{"compound": "Pt-Au-Zn compound Pt4AuZn10", "space_group": "R-3m", "method": "r2SCAN", "interband contribution to ε2 at 3 eV": 8.1, "interband contribution to ε2 at 5 eV": 4.3}